DFT results

harmonic transition-state theory on optB88-vdW//rev-vdW-DF2 predicts that the reaction NiCl* → Ni* + Cl* on Al/Ni-terminated NiAl(110) precovered with 6.4 CH per nm² (0.94 nm² surface supercell) (remark: the same calculation in rev-vdW-DF2 missed its lab check on clean surfaces' barriers; the layer rearranges into a lower form than its reference; the surface itself rearranges; the layer has a lower arrangement that the search missed; counts from the reactant's rearranged layer) has a log10 of the reverse rate constant in s⁻¹ at 300 °C, per site at unit coverages of 7.6.
GGA-PBEsol predicts that HfO2:Ce (Pca2₁, Ce on 6.25% of cation sites) ((111)-oriented film at +3% biaxial strain, single Hf30Ce2O64 special quasirandom structure, lowest unconstrained polarization-switching path found for 32 formula units) (remark: not checked against measurements) has a ΔE_sw (switching barrier) of 16.3 meV per formula unit.
detailed balance with unit sticking on rev-vdW-DF2 gives SiBr2Cl2 adsorbed on Si/Ti-terminated C54-TiSi2(131) (axes a < b < c) (remark: this method missed its lab check on binding energies; some starts fell apart, so it may be short-lived) a log10 of the thermal desorption rate constant k_des in s⁻¹ at 200 °C of 8.0, a log10 of the thermal desorption rate constant k_des in s⁻¹ at 300 °C of 9.4 and a log10 of the thermal desorption rate constant k_des in s⁻¹ at 400 °C of 10.4.
r²SCAN-D4//ωB97X-D3(BJ) gives the gas-phase ion-pair formation e⁻ + P(tBu) → P⁻ + tBu⁺ + e⁻ (remark: not checked against measurements) a reaction threshold energy from thermochemistry at 0 K of 8.27 eV.
PBE0-D3(BJ)//ωB97X-D3(BJ) gives the gas-phase electron-impact dissociative ionization GaF2(NH2) + e⁻ → F⁺ + GaF(NH2) + 2e⁻ (remark: not checked against measurements) a reaction threshold energy from thermochemistry at 0 K of 22.67 eV.
PBE0-D3(BJ)/SMD//B3LYP-D4 gives Ge-H bond cleavage in Ge(SiH3)2(OH)-H (SiGe cluster model) by aqueous OH⁻ (associative attack at 1 molar etchant, with 3 more water molecules included explicitly) (remark: this method missed its lab check; rough, as its top isn't a saddle; ωB97M-V's barriers for Ge and SiGe are far above those from measured etch rates) a ΔG‡ at 25 °C (maximum rise in G from the reactants or any prior minimum) of 100.9 kJ mol⁻¹ and a log10 k (Eyring, per bond, k in s⁻¹, 25 °C, 1 M etchant) of -4.9.
HSE06 on r²SCAN geometries gives a Ga atom (bonded to 5 O; 2.91 Å from the defect) (the higher in coupling of 2 such) at an O vacancy holding two H (charge 0; as two H on metals; the missing O was bonded to 3 Ga; nearest metals Ga at 1.6 Å, Ga at 1.8 Å, Ga at 2.7 Å, Ga at 2.8 Å and Ga at 3.4 Å) in non-crystalline Ga2O3 (remark: such values missed their lab check; a learned potential made the glass) a nuclear quadrupole coupling constant C_Q of ⁷¹Ga of 17.8 MHz.
r²SCAN predicts that Zr-doped InGaZnO4 (R3m, 25% of Zn sites substituted, 3.1×10²¹ cm⁻³) (Ga/Zn layer-ordered crystal, periodic neutral dopants, pristine r2SCAN cell, no SOC) (remark: the same calculation in HSE06 missed its lab check) has a theoretical host band gap change from the same number of free electrons alone (jellium countercharge, no dopant atoms) of -0.028 eV, an absorption-edge blueshift for the pristine host with as many added electrons and a uniform compensating background of 2.698 eV, an electron optical effective mass (undoped host, same electron concentration, jellium background) of 0.786 mₑ and an unscreened plasma energy E_p of the undoped host with an equal conduction-electron density on a uniform positive background of 3.28 eV.
optB88-vdW//rev-vdW-DF2 predicts that Al-terminated Al3Ti(110) with an adlayer of F atoms (1.4 nm² surface supercell) (remark: not checked against measurements; lies above a mixture of thinner and denser layers in rev-vdW-DF2) has an E_f per adsorbate at 2.1 nm⁻² (average, referenced to F2(g)) of -4.35 eV and an E_f per adsorbate at 4.3 nm⁻² (average, referenced to F2(g)) of -4.36 eV.
LC-ωPBE-D3(BJ)/SMD//B3LYP-D4 gives Si–N bond cleavage in the silicon nitride cluster model Si(NH2)2F-NHSiH3 by two HF molecules in aqueous solution (associative route in 1 M pre-associated etchant with 3 extra explicit solvent waters) (remark: this method missed its lab check) a Gibbs free energy of association of the separated reactants into the reactant complex at 25 °C of 1.0 kJ mol⁻¹, a ΔG‡(TS1) vs. separated reactants (Si–F formation + H transfer, 25 °C) of 13.1 kJ mol⁻¹, a G_rel of the 1st intermediate (adduct, T = 25 °C, referenced to separated reactants) of -40.7 kJ mol⁻¹, a relative free energy of the second transition structure (H transfer) at 25 °C, with the sum of the isolated reactants set to zero of -35.6 kJ mol⁻¹, a Gibbs energy ΔG of the 2nd intermediate (addition complex) relative to the infinitely separated reactants at 25 °C of -58.5 kJ mol⁻¹ and a G_rel of the 3rd intermediate (adduct, T = 25 °C, zero at isolated reactants) of -114.4 kJ mol⁻¹.
transition-state theory on ωB97M-V//r²SCAN+rVV10 with a CCSD(T) cluster correction gives the reaction O-AlMe(OiPr)* → O-AlHMe* + Me2C=O (β-hydride elimination; following O-H* + AlMe2(OiPr) → O-AlMe(OiPr)* + CH4; the grafted Al is bonded to one O and one OH of the surface) on α-cristobalite SiO2(101) with 4.9 single silanols per nm² (1.63 nm² cell) (remark: not checked against measurements; a higher saddle may lie on the way; the products lie above the transition state) a base-10 logarithm of the barrier-crossing rate constant in s⁻¹ at 100 °C of -19.9, a base-10 logarithm of the barrier-crossing rate constant in s⁻¹ at 200 °C of -12.8, a base-10 logarithm of the barrier-crossing rate constant in s⁻¹ at 300 °C of -8.2 and a base-10 logarithm of the barrier-crossing rate constant in s⁻¹ at 400 °C of -4.9.
LDA on r²SCAN+rVV10 geometries gives a w-Al0.67Sc0.33N(0001) capacitor (Pt(111) electrodes, shorted, V = 0) (8 cation planes thick, ordered alloy with zigzag chains of the rarer cation, fcc Pt strained to fit the film, abrupt single-domain model, with 1/3 N removed for each outermost cation at its top interface, polarized away from the top interface) (remark: the same calculation in HSE06 missed its lab check) an n-type SBH (polarization away from the interface) of 1.31 eV, an n-type Schottky barrier with polarisation pointing towards the interface of 1.84 eV, a Φ_p (P pointing away from the interface) of 1.52 eV and a depth of the valence-band maximum below the electrode Fermi level (P toward the interface) of 0.99 eV.
rev-vdW-DF2 with spin-orbit coupling predicts that monolayer BN on a polar monolayer of α-In2Se3-type Ga2Se3 (√7×√7 on √3×√3 cells, rotated by 11°, the polar layer strained to fit, the polar layer's dipole away from BN, which lies on its sixfold side) (remark: not checked against measurements) has a ΔE_v (BN edge minus polar-layer edge) of 0.010 eV and a valence band maximum of BN relative to the vacuum level below the polar layer of -5.124 eV.
r²SCAN+rVV10//rev-vdW-DF2 predicts that the NiCl2* + SiI3* → NiCl* + SiClI3* step on the (111) surface of NiSi with mixed Ni/Si termination (remark: this method puts whole depositions too far uphill) has a Δ_rE for separately adsorbed species of 1.12 eV.
RPBE//rev-vdW-DF2 gives dissociation of adsorbed cyclo[C(CH2CH3)CH2CH2CH2CH] into cyclo[C(CH2CH3)CH2CH2CHCH]* and H* on Ni(111) (remark: the reactant is unbound in this method, so this means little) an activation energy (E_a) relative to the adsorbed reactant state of 0.33 eV.
collision-limit rate theory on ωB97M-V//ωB97X-D3(BJ) gives the gas-phase silylation ScBr3 + SiH4 → Sc(SiH3)Br2 + HBr (remark: not checked against measurements; no saddle was found, and the real rate may be far lower) an upper bound on log₁₀(k_∞/k_coll) at 100 °C of -29.6, an upper bound on log₁₀(k_∞/k_coll) at 200 °C of -23.1, an upper bound on log₁₀(k_∞/k_coll) at 300 °C of -18.8 and an upper bound on log₁₀(k_∞/k_coll) at 400 °C of -15.8.